Within RPBE//r²SCAN+rVV10, the reaction 1/2 Cl2(g) → Cl(surface) on initially bare Au(100), after adsorbing 17.8 Cl per nm² (1.34 nm² cell) (remark: r2SCAN+rVV10 missed its lab check; a lower structure may exist; a rebuilt layer, which a real surface needn't reach) is found to have an average reaction energy from zero to this coverage of -0.39 eV and an average reaction energy from 11.9 per nm² to this coverage of -0.21 eV. Within LAK with a full core hole on r²SCAN geometries, an O atom (neighbours Ga at 1.81 Å (which has 4 O), Ga at 1.93 Å (5 O), Zn at 1.97 Å (4 O); 2.85 Å from the defect) at an O vacancy (charge +2; the missing O was bonded to 2 Ga and 1 Zn; nearest metals Ga at 1.6 Å, Ga at 2.4 Å, Zn at 2.8 Å, Ga at 3.4 Å and Ga at 3.6 Å) in non-crystalline Ga-Zn oxide of metal composition Ga:Zn = 5:1 (remark: such values missed their lab check; a learned potential made the glass) is found to have an O K-edge absorption onset shift relative to the same atom without the defect of 0.25 eV and a centre-of-gravity shift of the O K-edge absorption spectrum with respect to the same atom in the defect-free cell of -0.10 eV. the gas-phase abstraction Ru(Me-amd)2(CO)2 + CH3 → Ru(CH3NC(CH2)NCH3)(Me-amd)(CO)2 + CH4 (Me-amd: N,N'-dimethylacetamidinate) was studied in ωB97X-D3(BJ), where its Hirshfeld charge q(Ru) in the first product equals 0.42 e, its C-H distance (new bond, second product) equals 1.10 Å, its Mayer bond order (MBO) of the newly formed C–H bond in the second product equals 1.00 and its net charge on C in the second product from Hirshfeld population analysis equals -0.17 e. Within r²SCAN+rVV10, the reaction Zn-O + H2 → Zn-H + H-O of one molecule with one Zn-O bond in a-ZnSnO3 (at one 2 Å bond picked for a low transition state, with the attacked Zn bonded to 4 O, and the leaving O to 1 Zn and 2 Sn at angles of 102° and 117° to the bond, before the molecule comes) (remark: a learned potential made the glass) is found to have an attacked-Zn Bader charge of 1.34 e and a Bader effective charge of the departing O atom of -1.28 e. H loss from adsorbed Si3H8 to give SiH3SiHSiH3* and H* on the Ni/Si termination of NiSi(111) after preadsorption of 2.6 PF3/nm² (cell cross-section 1.16 nm^2) was studied in harmonic transition-state theory on RPBE//rev-vdW-DF2 (remark: any barrier to entering the layer is left out), where its log10 of the reactive sticking probability at 300 °C, assuming no blocking by the layer equals -15.5. Within HSE06, N_O point defect close to the interface of amorphous HfO2 on amorphous SiO2 (mixed Hf/Si coordination (1 Hf, 1 Si), 0.7 Å inside a-HfO2 from interface 1) (remark: one site in one model; a metastable level; this method missed its lab check) is found to have a Fermi level above the amorphous SiO2 VBM at which charge states 0 and -1 have equal formation energy of 2.40 eV and an EC − Et (0/-1, a-SiO2) of 5.07 eV. Within r2SCAN, O trapped at a vacancy of Zr in ZrC [Fm-3m] (O next to 5 Zr, host C displaced off the lattice sites) is found to have a lowest of the three local vibrational mode energies of O (host atoms fixed) of 42 meV, an intermediate ħω of the three localized O modes in a rigid host lattice of 44 meV and an energy of the highest of the three local vibrational modes of O in a frozen host lattice of 54 meV. The band of the Si-O stretch of O bonded to three Al and Si (mixed with the symmetric Al-O stretch of O bonded to three Al and Si; one mode per cell) at the reacting site after the step SiMe2(NMe2)2 → SiMe2(NMe2)* + NMe2* on Al2O3(0001) (α phase, bare surface) (supercell cross-section 1.4 nm²) was studied in r²SCAN+rVV10 (remark: not checked against measurements; other bonds also changed, which the equation doesn't show; the product may have lower forms), where its surface-normal component of the infrared intensity per cell equals 85 km/mol.